| Compound | Symmetry | System | Theory | Remark | Result |
|---|---|---|---|---|---|
| Co2Pt3Si10 | #139 | - | revTPSS | doubtful: it includes the strain energy of another functional's geometry | heat of formation -0.5 eV per atom |
| In2SeS | - | sheet | DFT (r2SCAN) | doubtful | electron affinity χ 4.4 eV |
| Ag2CuIS3Te | #8 | - | SevenNet-0+D3(BJ) (machine-learned potential) | - | average volume per atom 23 Å³/atom |
| BaPbTi2O6 | Pmm2 | -3% biaxial strain in the (001) plane | DFT-PBEsol | doubtful | electron band mass 0.73 m_0 |